Relaxed structures from a DFT study of atomic H adsorbed on Al-terminated Al3Ti(110) precovered with 11.4 Cl per nm²

They can include metastable forms and reference structures, such as a clean host or a free molecule. Learned potentials proposed many of the starting structures, and made any amorphous part.

A slab (Al66Cl16HTi18), relaxed in rev-vdW-DF2 with the first 48 atoms held:
101
Lattice="10.842 0 0 -2.7105 12.9145 0 0 0 25" pbc="T T F"
Al 1.355 2.152 6
Al 4.066 2.152 6
Al 6.776 2.152 6
Al 9.487 2.152 6
Al -1.355 6.457 6
Al 1.355 6.457 6
Al 4.066 6.457 6
Al 6.776 6.457 6
Al -1.355 10.762 6
Al 1.355 10.762 6
Al 4.066 10.762 6
Al 6.776 10.762 6
Al 0 0 7.355
Ti 2.711 0 7.355
Al 5.421 0 7.355
Ti 8.132 0 7.355
Ti 0 4.305 7.355
Al 2.71 4.305 7.355
Ti 5.421 4.305 7.355
Al 8.132 4.305 7.355
Al 0 8.61 7.355
Ti 2.711 8.61 7.355
Al 5.421 8.61 7.355
Ti 8.131 8.61 7.355
Al 1.355 2.152 8.71
Al 4.066 2.152 8.71
Al 6.776 2.152 8.71
Al 9.487 2.152 8.71
Al -1.355 6.457 8.71
Al 1.355 6.457 8.71
Al 4.066 6.457 8.71
Al 6.776 6.457 8.71
Al -1.355 10.762 8.71
Al 1.355 10.762 8.71
Al 4.066 10.762 8.71
Al 6.776 10.762 8.71
Ti 0 0 10.066
Al 2.711 0 10.066
Ti 5.421 0 10.066
Al 8.132 0 10.066
Al 0 4.305 10.066
Ti 2.71 4.305 10.066
Al 5.421 4.305 10.066
Ti 8.132 4.305 10.066
Ti 0 8.61 10.066
Al 2.711 8.61 10.066
Ti 5.421 8.61 10.066
Al 8.131 8.61 10.066
Al 4.027 2.182 11.331
Al 1.311 2.106 11.365
Al -1.319 6.419 11.39
Al 6.774 6.459 11.433
Al 1.358 10.785 11.442
Al 4.08 10.752 11.38
Al 6.707 2.148 11.54
Al 9.459 2.135 11.465
Al 1.386 6.473 11.533
Al 4.087 6.503 11.466
Al -1.327 10.778 11.532
Al 6.795 10.756 11.46
Al 2.637 4.135 12.72
Ti 5.393 4.382 12.737
Ti 8.159 8.537 12.688
Al 2.75 12.72 12.725
Ti 5.42 12.883 12.749
Al -0.013 0.077 12.779
Ti -0.029 4.236 12.786
Al 8.212 4.355 12.783
Al 0.042 8.559 12.787
Ti 2.725 8.717 12.818
Al 5.472 8.703 12.775
Ti 2.75 0.108 12.948
Al 4.632 1.978 13.861
Al 1.337 2.213 14.101
Al -1.303 6.625 14.091
Al 4.013 6.921 14.198
Al 1.183 10.782 14.217
Al 4.132 10.791 14.174
Al 6.929 7.017 14.544
H 2.753 9.437 14.477
Al 9.583 2.963 14.826
Cl 6.777 4.521 14.77
Cl 3.647 4.758 14.814
Cl 8.241 9.892 14.784
Al 6.609 11.668 14.793
Al -1.332 11.893 14.788
Cl 8.062 1.227 14.926
Cl 0.513 5.571 14.982
Al 1.625 7.874 15.125
Cl 2.637 11.642 15.85
Al 3.157 0.792 15.912
Cl 5.331 7.139 16.129
Cl 0.248 9.518 16.065
Cl 5.043 2.052 16.166
Cl 8.617 6.827 16.229
Cl 5.416 10.415 16.253
Cl 1.743 2.536 16.404
Cl 7.999 12.528 16.454
Cl 9.37 3.459 16.899
Cl 2.272 7.251 17.098
Cl 0.234 12.61 17.744

A slab (Al66Cl16HTi18), relaxed in rev-vdW-DF2 with the first 48 atoms held:
101
Lattice="10.842 0 0 -2.7105 12.9145 0 0 0 25" pbc="T T F"
Al 1.355 2.152 6
Al 4.066 2.152 6
Al 6.776 2.152 6
Al 9.487 2.152 6
Al -1.355 6.457 6
Al 1.355 6.457 6
Al 4.066 6.457 6
Al 6.776 6.457 6
Al -1.355 10.762 6
Al 1.355 10.762 6
Al 4.066 10.762 6
Al 6.776 10.762 6
Al 0 0 7.355
Ti 2.711 0 7.355
Al 5.421 0 7.355
Ti 8.132 0 7.355
Ti 0 4.305 7.355
Al 2.71 4.305 7.355
Ti 5.421 4.305 7.355
Al 8.132 4.305 7.355
Al 0 8.61 7.355
Ti 2.711 8.61 7.355
Al 5.421 8.61 7.355
Ti 8.131 8.61 7.355
Al 1.355 2.152 8.71
Al 4.066 2.152 8.71
Al 6.776 2.152 8.71
Al 9.487 2.152 8.71
Al -1.355 6.457 8.71
Al 1.355 6.457 8.71
Al 4.066 6.457 8.71
Al 6.776 6.457 8.71
Al -1.355 10.762 8.71
Al 1.355 10.762 8.71
Al 4.066 10.762 8.71
Al 6.776 10.762 8.71
Ti 0 0 10.066
Al 2.711 0 10.066
Ti 5.421 0 10.066
Al 8.132 0 10.066
Al 0 4.305 10.066
Ti 2.71 4.305 10.066
Al 5.421 4.305 10.066
Ti 8.132 4.305 10.066
Ti 0 8.61 10.066
Al 2.711 8.61 10.066
Ti 5.421 8.61 10.066
Al 8.131 8.61 10.066
Al 4.059 6.433 11.347
Al 9.485 2.134 11.357
Al 1.359 6.458 11.441
Al 6.775 6.472 11.37
Al -1.35 10.739 11.431
Al 1.338 2.148 11.487
Al 4.07 2.201 11.529
Al 6.778 2.204 11.506
Al 9.462 6.469 11.485
Al 4.097 10.786 11.478
Al 6.791 10.824 11.521
Al 1.354 10.704 11.553
Ti 0.018 4.312 12.718
Ti 2.729 8.538 12.741
Al 5.404 8.464 12.729
Ti 0.025 12.891 12.732
Al 0.015 0.025 12.768
Al 5.454 0.095 12.756
Ti 8.17 0.073 12.777
Al 8.166 4.245 12.771
Al 2.709 4.412 12.784
Ti 5.438 4.362 12.763
Ti 8.129 8.597 12.785
Al 0.011 8.513 12.875
Al 9.73 2.226 14.001
Al 6.802 6.388 14.048
Al 4.103 6.484 14.056
Al -1.366 10.735 14.159
H -0.193 12.073 14.306
Al 1.447 11.272 14.397
Al 1.202 3.217 14.837
Cl 6.567 9.418 14.797
Al 6.667 11.681 14.75
Cl 2.797 1.493 14.88
Al 4.16 3.459 14.928
Cl -0.114 5.735 14.916
Al 1.646 7.338 14.863
Cl 3.29 9.869 14.874
Al 9.093 7.517 14.984
Al 4.117 12.156 15.03
Al 6.738 3.76 15.097
Cl 7.753 1.628 15.194
Cl 0.243 10.079 15.867
Cl 5.31 6.761 16.021
Cl -2.352 11.711 16.073
Cl -0.16 2.181 16.307
Cl 2.294 12.568 16.298
Cl 2.49 4.282 16.397
Cl 8.097 4.743 16.47
Cl 5.333 2.977 16.851
Cl 5.384 11.684 16.859
Cl 1.893 7.505 16.984
Cl 8.951 7.966 17.058

A slab (Al66Cl16HTi18), relaxed in rev-vdW-DF2 with the first 48 atoms held:
101
Lattice="10.842 0 0 -2.7105 12.9145 0 0 0 25" pbc="T T F"
Al 1.355 2.152 6
Al 4.066 2.152 6
Al 6.776 2.152 6
Al 9.487 2.152 6
Al -1.355 6.457 6
Al 1.355 6.457 6
Al 4.066 6.457 6
Al 6.776 6.457 6
Al -1.355 10.762 6
Al 1.355 10.762 6
Al 4.066 10.762 6
Al 6.776 10.762 6
Al 0 0 7.355
Ti 2.711 0 7.355
Al 5.421 0 7.355
Ti 8.132 0 7.355
Ti 0 4.305 7.355
Al 2.71 4.305 7.355
Ti 5.421 4.305 7.355
Al 8.132 4.305 7.355
Al 0 8.61 7.355
Ti 2.711 8.61 7.355
Al 5.421 8.61 7.355
Ti 8.131 8.61 7.355
Al 1.355 2.152 8.71
Al 4.066 2.152 8.71
Al 6.776 2.152 8.71
Al 9.487 2.152 8.71
Al -1.355 6.457 8.71
Al 1.355 6.457 8.71
Al 4.066 6.457 8.71
Al 6.776 6.457 8.71
Al -1.355 10.762 8.71
Al 1.355 10.762 8.71
Al 4.066 10.762 8.71
Al 6.776 10.762 8.71
Ti 0 0 10.066
Al 2.711 0 10.066
Ti 5.421 0 10.066
Al 8.132 0 10.066
Al 0 4.305 10.066
Ti 2.71 4.305 10.066
Al 5.421 4.305 10.066
Ti 8.132 4.305 10.066
Ti 0 8.61 10.066
Al 2.711 8.61 10.066
Ti 5.421 8.61 10.066
Al 8.131 8.61 10.066
Al 6.79 6.421 11.346
Al 1.372 2.132 11.355
Al 4.062 6.468 11.393
Al 1.346 10.754 11.437
Al 4.03 10.79 11.436
Al 6.792 10.755 11.442
Al 4.071 2.191 11.526
Al 6.761 2.191 11.51
Al 9.508 2.17 11.456
Al -1.355 6.459 11.457
Al 1.382 6.483 11.493
Al -1.349 10.749 11.535
Ti -0.01 4.339 12.733
Al 2.691 4.285 12.737
Ti 5.411 4.358 12.746
Al 5.442 8.415 12.719
Ti 8.118 8.54 12.719
Ti 2.658 0.012 12.753
Al 5.405 0.047 12.782
Ti 8.142 0.018 12.775
Al -0.009 0.129 12.787
Al 8.152 4.388 12.808
Ti 2.732 8.624 12.784
H 5.519 11.14 12.765
Al 0.014 8.566 12.895
Al 1.123 2.311 13.947
Al 6.755 6.499 14.055
Al 4.034 6.316 14.157
Al 1.292 10.941 14.164
Al -1.291 11.461 14.607
Cl 4.231 9.517 14.794
Cl 7.67 9.973 14.789
Al 4.156 11.781 14.838
Cl 8.142 1.667 14.882
Al 4.048 3.446 14.922
Al 6.636 3.548 14.944
Cl 0.128 5.823 14.939
Al 9.189 7.421 14.876
Al 1.779 7.628 15.008
Al 6.758 12.194 15.042
Cl 2.892 1.375 15.101
Al 9.755 3.472 15.063
Cl 5.527 6.842 16.008
Cl -0.138 10.144 16.018
Cl 2.356 11.91 16.143
Cl 2.924 4.725 16.302
Cl 8.115 4.486 16.422
Cl -2.293 12.555 16.424
Cl 5.457 2.58 16.672
Cl 0.06 2.83 16.791
Cl 5.471 11.772 16.869
Cl 8.964 7.618 16.995
Cl 1.971 7.916 17.104

A slab (Al66Cl16HTi18), relaxed in rev-vdW-DF2 with the first 48 atoms held:
101
Lattice="10.842 0 0 -2.7105 12.9145 0 0 0 25" pbc="T T F"
Al 1.355 2.152 6
Al 4.066 2.152 6
Al 6.776 2.152 6
Al 9.487 2.152 6
Al -1.355 6.457 6
Al 1.355 6.457 6
Al 4.066 6.457 6
Al 6.776 6.457 6
Al -1.355 10.762 6
Al 1.355 10.762 6
Al 4.066 10.762 6
Al 6.776 10.762 6
Al 0 0 7.355
Ti 2.711 0 7.355
Al 5.421 0 7.355
Ti 8.132 0 7.355
Ti 0 4.305 7.355
Al 2.71 4.305 7.355
Ti 5.421 4.305 7.355
Al 8.132 4.305 7.355
Al 0 8.61 7.355
Ti 2.711 8.61 7.355
Al 5.421 8.61 7.355
Ti 8.131 8.61 7.355
Al 1.355 2.152 8.71
Al 4.066 2.152 8.71
Al 6.776 2.152 8.71
Al 9.487 2.152 8.71
Al -1.355 6.457 8.71
Al 1.355 6.457 8.71
Al 4.066 6.457 8.71
Al 6.776 6.457 8.71
Al -1.355 10.762 8.71
Al 1.355 10.762 8.71
Al 4.066 10.762 8.71
Al 6.776 10.762 8.71
Ti 0 0 10.066
Al 2.711 0 10.066
Ti 5.421 0 10.066
Al 8.132 0 10.066
Al 0 4.305 10.066
Ti 2.71 4.305 10.066
Al 5.421 4.305 10.066
Ti 8.132 4.305 10.066
Ti 0 8.61 10.066
Al 2.711 8.61 10.066
Ti 5.421 8.61 10.066
Al 8.131 8.61 10.066
Al 4.111 2.078 11.372
Al 6.777 2.108 11.408
Al -1.314 6.521 11.364
Al 1.377 6.482 11.413
Al -1.382 10.778 11.365
Al 6.782 10.76 11.425
Al 1.363 2.146 11.475
Al 9.473 2.164 11.533
Al 4.072 6.425 11.489
Al 6.793 6.477 11.494
Al 1.309 10.773 11.472
Al 4.096 10.767 11.465
Al 2.87 4.174 12.67
Ti 5.509 4.258 12.708
Ti 0.061 4.362 12.7
Ti 2.68 8.611 12.67
Ti 8.107 0.025 12.784
Al 8.238 4.473 12.775
Al 0.004 8.492 12.762
Al 5.411 8.556 12.846
Ti 8.142 8.627 12.822
Al -2.694 12.865 12.846
Al 2.667 12.91 12.836
Ti 2.709 0.021 12.89
H 6.932 3.774 13.831
Al -0.922 10.747 13.882
Al 3.822 2.099 14.034
Al 9.436 6.464 14.039
Al 6.584 10.804 14.074
Al 6.744 2.028 14.235
Al 3.541 6.815 14.295
Cl 2.857 10.158 14.518
Cl -0.113 2.885 14.632
Cl 1.896 5.032 14.574
Al 9.226 1.137 14.825
Al 6.958 7.21 14.8
Al 4.354 11.955 14.937
Cl 5.304 5.458 14.956
Al 1.293 8.117 15.196
Al 1.045 11.981 15.316
Cl 8.427 9.947 15.364
Al 1.645 1.215 15.654
Cl 4.963 2.436 15.925
Cl -0.349 6.674 16.084
Cl 8.017 2.603 16.177
Cl 5.55 10.471 16.226
Cl 10.457 0.317 16.541
Cl 3.041 7.352 16.555
Cl 0.605 9.739 16.58
Cl 2.985 12.376 16.681
Cl 6.974 7.362 16.94
Cl 1.893 2.866 17.062
Cl -0.075 12.676 17.192

A slab (Al66Cl16Ti18), relaxed in rev-vdW-DF2 with the first 48 atoms held:
100
Lattice="10.842 0 0 -2.7105 12.9145 0 0 0 25" pbc="T T F"
Al 1.355 2.152 6
Al 4.066 2.152 6
Al 6.776 2.152 6
Al 9.487 2.152 6
Al -1.355 6.457 6
Al 1.355 6.457 6
Al 4.066 6.457 6
Al 6.776 6.457 6
Al -1.355 10.762 6
Al 1.355 10.762 6
Al 4.066 10.762 6
Al 6.776 10.762 6
Al 0 0 7.355
Ti 2.711 0 7.355
Al 5.421 0 7.355
Ti 8.132 0 7.355
Ti 0 4.305 7.355
Al 2.71 4.305 7.355
Ti 5.421 4.305 7.355
Al 8.132 4.305 7.355
Al 0 8.61 7.355
Ti 2.711 8.61 7.355
Al 5.421 8.61 7.355
Ti 8.131 8.61 7.355
Al 1.355 2.152 8.71
Al 4.066 2.152 8.71
Al 6.776 2.152 8.71
Al 9.487 2.152 8.71
Al -1.355 6.457 8.71
Al 1.355 6.457 8.71
Al 4.066 6.457 8.71
Al 6.776 6.457 8.71
Al -1.355 10.762 8.71
Al 1.355 10.762 8.71
Al 4.066 10.762 8.71
Al 6.776 10.762 8.71
Ti 0 0 10.066
Al 2.711 0 10.066
Ti 5.421 0 10.066
Al 8.132 0 10.066
Al 0 4.305 10.066
Ti 2.71 4.305 10.066
Al 5.421 4.305 10.066
Ti 8.132 4.305 10.066
Ti 0 8.61 10.066
Al 2.711 8.61 10.066
Ti 5.421 8.61 10.066
Al 8.131 8.61 10.066
Al 4.112 2.087 11.375
Al 6.777 2.134 11.416
Al -1.337 6.482 11.371
Al 1.367 6.476 11.402
Al -1.385 10.779 11.366
Al 6.784 10.758 11.43
Al 1.369 2.142 11.473
Al 9.475 2.161 11.512
Al 4.067 6.428 11.483
Al 6.791 6.462 11.498
Al 1.311 10.776 11.474
Al 4.096 10.775 11.471
Al 2.842 4.193 12.669
Ti 5.458 4.294 12.706
Ti 0.039 4.352 12.703
Ti 2.675 8.615 12.675
Al 5.412 0.032 12.837
Ti 8.136 0.026 12.776
Al -0.001 8.443 12.762
Al 5.406 8.556 12.843
Ti 8.137 8.616 12.816
Ti 2.723 0.011 12.888
Al 8.155 4.339 12.853
Al -2.675 12.878 12.856
Al -0.87 10.709 13.87
Al 3.79 2.104 14.009
Al 9.389 6.425 14.031
Al 6.891 2.23 14.147
Al 6.582 10.815 14.08
Al 3.545 6.806 14.282
Cl 2.868 10.16 14.528
Cl -0.095 2.86 14.616
Cl 1.845 5.06 14.558
Al 6.946 7.256 14.819
Al 9.232 1.118 14.859
Cl 5.338 5.465 14.942
Al 4.353 12.001 14.924
Al 1.285 8.092 15.2
Cl 8.437 9.962 15.347
Al 1.084 11.966 15.297
Al 1.666 1.137 15.588
Cl 5.098 2.47 15.775
Cl -0.387 6.675 16.077
Cl 8.096 2.6 16.236
Cl 5.556 10.501 16.219
Cl 10.489 0.306 16.554
Cl 3.031 7.316 16.553
Cl 0.616 9.714 16.583
Cl 2.992 12.412 16.673
Cl 2.034 2.824 16.936
Cl 6.933 7.41 16.957
Cl -0.066 12.633 17.168
